First-principles data

Crystal	Case	Functional	Remark	Result
adsorbate-free Al(111)	band of the symmetric C-H stretch of CH3 bonded to N (one mode per cell) at the reacting site after the step SiMe3(NMe2) → SiMe3* + NMe2*, 1.1 nm² per periodic cell	r²SCAN+rVV10	the product may have lower forms	mean length of the stretching bonds 1.104 Å; Cartesian force constant between the bond's two atoms (along the bond) 26.6 eV/Å²
hydroxylated alpha-Al$_2$O$_3$ (0001) carrying 15.3 × 10¹⁴ bridging OH/cm²	band of the symmetric Hf-O stretch of O bonded to two Al and Hf (mixed with the Al-O stretch of O bonded to two Al and Hf; skeletal bend at Al bonded to six O; one mode per cell) at the reacting site after the step O-H* + O-Hf(OH)3* → (O)2Hf(OH)2* + H2O (earlier: HfCl4 binds at O-H and loses Cl as HCl, then H2O replaces the grafted group's Cl with OH, releasing HCl (three times)), 1.4 nm² per periodic cell	PBEsol	the product may have lower forms	mean length of the stretching bonds 1.961 Å
otherwise H-saturated Si(110) surface	band of the symmetric B-H stretch of BH2 bonded to two Ge (one mode per cell) at the reacting site after the step B2H6(g) → BH3* + BH3(g) (at two bonded surface atoms (bare Ge and bare Ge)), 1.3 nm² per periodic cell	r²SCAN+rVV10	the product may have lower forms	mean length of the stretching bonds 1.193 Å; Cartesian force constant between the bond's two atoms (along the bond) 21.9 eV/Å²
hydroxylated (101) face of α-cristobalite SiO$_2$ with 4.9 OH nm⁻² present as single silanols	band of the In-O stretch of OH bonded to In (one mode per cell) at the reacting site after the step In-O-H* + HfCl4 → In-O-HfCl3* + HCl (earlier: InMe3 binds at O-H and loses Me as CH4, then H2O replaces the grafted group's Me with OH, releasing CH4 (twice)), 1.6 nm² per periodic cell	rev-vdW-DF2	the product may have lower forms	mean length of the stretching bonds 2.014 Å
Ge(100)-(2×1) surface made up of H–Ge–Ge–SH dimers with all SH groups on one side of the row	band of the Mo-O stretch of O bonded to Mo (the higher in wavenumber of 2 such; one mode per cell) at the reacting site after the step S-H* + MoO2Cl2 → S-MoO2Cl* + HCl, 1.3 nm² per periodic cell	r²SCAN+rVV10	the product may have lower forms	mean length of the stretching bonds 1.683 Å; Cartesian force constant between the bond's two atoms (along the bond) 49.7 eV/Å²
bare Cu2O(111)	band of the Cu-O stretch of O bonded to three Cu and Hf (mixed with the symmetric Hf-O stretch of O bonded to three Cu and Hf; the higher in wavenumber of 2 such; one mode per cell) at the reacting site after the step HfCl4 → HfCl3* + Cl*, 1.2 nm² cell	PBEsol	another termination may be more stable; the product may have lower forms	mean length of the stretching bonds 1.914 Å
amorphous Si$_3$N$_4$ with 4.3 NH$_2$/nm² and 4.3 NH/nm²	band of the symmetric N-H stretch of weakly hydrogen-bonded NH2 bonded to Si (one mode per cell) at the reacting site after the step N-H* + Hf(NMe2)4 → N-Hf(NMe2)3* + HNMe2, 1.2 nm² per periodic cell	rev-vdW-DF2	one small patch, and a learned potential made the glass; the product may have lower forms	mean length of the stretching bonds 1.024 Å
clean 2×1-reconstructed Si$_{0.5}$Ge$_{0.5}$(001) surface	band of the Si-C stretch of CH3 bonded to Si (mixed with the wag of SiH2 bonded to C and Si; one mode per cell) at the reacting site after the step SiH3CH3(g) → SiH2CH3* + H* (at the two atoms of one dimer (bare Si and bare Si)), 2.5 nm² per periodic cell	rev-vdW-DF2	the product may have lower forms	mean length of the stretching bonds 1.884 Å
Ru(0001) surface with a (2×2) overlayer of O in hcp hollows at 0.25 ML coverage	band of the symmetric Si-C stretch of CH3 bonded to Si (one mode per cell) at the reacting site after the step SiMe3(NMe2) → SiMe3* + NMe2*, 1.0 nm² per periodic cell	rev-vdW-DF2	the product may have lower forms	mean length of the stretching bonds 1.871 Å
a-InGaZnO$_4$ with 6.9 surface OH sites per nm²	band of the Al-O stretch of OH bonded to Al, Ga and In (mixed with the Ga-O stretch of O bonded to Al, Ga and In; 2 modes per cell) at the reacting site after the step O-H* + O-AlMe2* → (O)2AlMe* + CH4 (earlier: AlMe3 monomer binds at O-H and loses Me as CH4), 1.2 nm² per periodic cell	rev-vdW-DF2	one small patch, and a learned potential made the glass; the product may have lower forms	mean length of the stretching bonds 1.845 Å
m-HfO$_2$(001), aminated, with bridging NH$_2$ and bridging OH densities of 3.8 and 3.8 per nm² respectively	band of the O-H stretch of hydrogen-bonded OH bonded to two Hf (the lower in wavenumber of 2 such; one mode per cell) at the reacting site after the step N-H* + MoO2Cl2 → N-MoO2Cl* + HCl, 1.1 nm² per periodic cell	PBEsol	the product may have lower forms	mean length of the stretching bonds 1.038 Å
hydroxylated hexagonal La2O3(0001), with 10.0 OH per nm²	band of the O-H stretch of weakly hydrogen-bonded OH bonded to three La (the higher in wavenumber of 2 such; one mode per cell) at the reacting site before the step O-H* + O-HfCl3* → (O)2HfCl2* + HCl (earlier: HfCl4 binds at O-H and loses Cl as HCl), 1.2 nm² cell	rev-vdW-DF2	one of several forms of this termination	mean length of the stretching bonds 0.975 Å
bare Mo(110)	band of the C-C stretch of CH bonded to two C and Mo (mixed with the bend of CH bonded to two C and Mo; bend of CH bonded to two C and two Mo; the 2nd highest in wavenumber of 3 such; 2 modes per cell) at the reacting site after the step aniline → NHPh* + H* (aniline dissociates at a bond to H), 1.1 nm² cell	r²SCAN+rVV10	the product may have lower forms	mean length of the stretching bonds 1.445 Å; Cartesian force constant between the bond's two atoms (along the bond) 24.4 eV/Å²; share of the named motion in the band 46 %
bare (110) face of AlAs	band of the C-C stretch of CH3 bonded to C (mixed with the rock of CH3 bonded to C; the higher in wavenumber of 2 such; 2 modes per cell) at the reacting site after the step AsH2C(CH3)3(g) → AsHC(CH3)3* + H* (at two bonded surface atoms (bare Al and bare As)), 1.4 nm² per periodic cell	PBEsol	the product may have lower forms	mean length of the stretching bonds 1.522 Å
bare TiN(100)	band of the antisymmetric C-H stretch of CH3 bonded to Si (4 modes per cell) at the reacting site after the step SiMe3Cl → SiMe3* + Cl*, 1.2 nm² per periodic cell	rev-vdW-DF2	the product may have lower forms	mean length of the stretching bonds 1.104 Å
adsorbate-free Ir(111)	band of the symmetric C-H stretch of CH3 bonded to Ir (one mode per cell) at the reacting site before the step Me* + H* → CH4 (earlier: CH4 dissociates at a bond to H), 1.0 nm² per periodic cell	PBEsol	-	mean length of the stretching bonds 1.101 Å
bare GaAs(110)	band of the Ga-Cl stretch of Cl bonded to Ga (one mode per cell) at the reacting site after the step MoO2Cl2 → MoO2Cl* + Cl*, 1.4 nm² per periodic cell	PBEsol	the product may have lower forms	mean length of the stretching bonds 2.186 Å